Calculated properties

r²SCAN+rVV10 predicts that polar orthorhombic (Pca21) Hf0.5Zr0.5O2 with C on 6.25% of the cation sites (unstressed, disorder represented by a single Hf15Zr15C2O64 quasirandom cell) has a Bader charge of C (average) of 2.36 e, a Bader charge of Hf (average) of 2.73 e, a Bader charge of Zr (average) of 2.68 e and a Bader charge of O (average) of -1.34 e.